Computed values

Formula	Space group	System	Functional	Remark	Result
fresnoite (TiBa₂Si₂O₈)	-	N at the O position, site 2b at 0.5 0 0.37	DFT-HSE06	-	(+/0) charge transition level above the VBM 0.89 eV; (+/0) charge transition level below the CBM 4.96 eV; (0/-) charge transition level above the VBM 2.09 eV; (0/-) charge transition level below the CBM 3.75 eV
cinnabar-type mercury selenide	-	As at the Se position, in the growth that favours it most	r²SCAN+rVV10 with HSE06 band edges	further charges may be stable	E_form (E_F at midgap) 0.57 eV
wurtzite aluminum nitride	P6₃mc, hexagonal	C at the N position paired with B at the Al position	DFT-HSE06	shallow levels aren't counted	lowest stable net charge -1 e
hexagonal Au₅Ba(112̄1) slab	P6/mmm, hexagonal	outermost layer a half layer of Au, subsurface BaAu₄	DFT-r2SCAN	-	shift of the outer Au atoms toward the vacuum, relative to the slab midplane -0.54 Å